- trigonal Na4Li2O in P-3m1: r2SCAN formation enthalpy -0.66 eV per atom
- w-BN in P63mc, temperature: 300, grain: 20: Boltzmann equation in the hybrid HSE06 average lattice thermal conductivity at 300 K from the Boltzmann transport equation (HSE06) 771.00 W/mK, lowest principal lattice thermal conductivity (LTC) at 300 K from an HSE06 phonon BTE calculation 726.34 W/mK, ratio of κL along the most conductive direction to that along the least conductive at 300 K (Boltzmann transport, HSE06) 1.09, mean relative phonon linewidth at 300 K (BTE, HSE06) 0.04 %, coherence (tunnelling) conductivity normalised to total κL at 300 K (HSE06 + BTE) 0.02 %, HSE06 mean lattice thermal conductivity κ_lat at 300 K including boundary scattering in 20 nm grains 62.0 W/mK; vs measured: BN (phase not stated): thermal conductivity 60 W/(m K) (ceramic, 298 to 373 K)
- tetragonal Be2SiCN4 in I-42m: DD-r2SCANH bandgap difference (lowest direct − fundamental, DD-r2SCANH) 0.00 eV
- hexagonal SrIn2As2 in P63/mmc: r2SCAN+rVV10 magnetic moment per atom 0.00 Bohr magnetons per atom
- Ca5Ga6O14 in Cmc21: HSE06 calculated band gap 4.91 eV
- tetragonal Ba2NiO4 in I4/mmm: r2SCAN smallest principal plasma frequency ħω_p 0.87 eV, intermediate-to-maximum principal plasma frequency ratio 1, solar absorptance of a flat surface 67 %, visible light transmission (VLT) at 10 nm film thickness 74 %, −ε1/ε2 at 633 nm 0.00, reflectivity at 633 nm 37 %
- monoclinic Sr2BiScO6 in P21/c: r2SCAN's harmonic phonons, and in part a learned potential's expansion of a structure that it relaxed and DFT didn't zero-point renormalisation (ZPR) of the bandgap using r2SCAN phonons -622 meV, band-gap shift ΔEg at 300 K from the static-lattice value, using r2SCAN phonons -775 meV, dE_g/dT near 300 K -0.952 meV/K
- TlIn(PO4)(OH) in Pna21: HSE06 magnetic moment per atom 0.00 Bohr magnetons per atom